Calculated properties

Q: What does HISS give for the Cl-decorated •Ge≡Ge_3 center in the near-interface region of a SiO2/Ge(001) stack (located in Ge, interface 2 at a distance of 1.0 Å) (remark: one site in one model; shallow levels aren't counted; a lower structure may be missing)?
A: The stable defect charge state q from VBM to CBM of Ge is 0.00 e.

Q: What does harmonic transition-state theory on rev-vdW-DF2 give for the reaction Ti(CH3)Cl3* → Ti(CH2)Cl3* + H* on Al-terminated Al3Ti(110) precovered with 10.0 Cl per nm² (1.4 nm² cell) (remark: this method missed its lab check on clean surfaces' barriers; the surface itself rearranges; an adsorbed state may be short-lived; the layer has a lower arrangement that the search missed; the layer rearranges into a higher form than its reference, and a lower one may exist; may include a further rebuilding of the surface; a lower path may have been missed; may be too fast, as any rise to the separated fragments isn't counted)?
A: The 200 °C forward rate constant, log10(k/s⁻¹) is -11.2, the 300 °C forward rate constant, log10(k/s⁻¹) is -7.3 and the 400 °C forward rate constant, log10(k/s⁻¹) is -4.5.